Ca₂PtTe₄O₁₀Cl₂ [P1̄]
functional: r²SCAN
average volume per atom: 17.2 Å³/atom

LaRh₂GeSb [P4/nmm]
functional: r²SCAN
average volume per atom: 20.2 Å³/atom